Calculated properties

(11$\bar{2}$0) Mg$_{2}$Pb$_{3}$S$_{3}$Se$_{2}$ surface [R3m, No. 160], film thickness 8.1 Å by TASK (remark: doubtful: the cells may differ in a second way, such as a distortion that only some of them made, so their differences needn't come from the stated change) => theoretical band gap 3.04 eV